| Compound | Symmetry | Case | Method | Remark | Defect–dislocation binding energy for q = +1, positive for attraction [eV] |
|---|---|---|---|---|---|
| Si | Fd-3m | interstitial Mn at the perfect 60° dislocation, Burgers vector 1/2⟨110⟩, line along ⟨110⟩, glide plane (111), core structure: glide set, with a 5/7 ring and its core atoms paired along the line, one defect per 15.4 Å of line | HSE06 on r2SCAN geometries | the same calculation in r2SCAN missed its lab check | 0.76 |